Computed values

amorphous SiO2 with 4.1 OH per nm², band of the antisymmetric C-H stretch of CH3 bonded to N (the lower in wavenumber of 2 such; 2 modes per cell) at the reacting site before the step O-H* + (O)2Hf(C5H5)(NMe2)* → (O)3Hf(C5H5)* + HNMe2 (earlier: HfCp(NMe2)3 binds at O-H and loses NMe2 as HNMe2, then the grafted group loses NMe2 as HNMe2 to another O-H), 1.5 nm² cell
functional: rev-vdW-DF2
remark: not checked against measurements; one small patch, and a learned potential made the glass
per-cell infrared absorption intensity for light polarized normal to the surface: 26 km/mol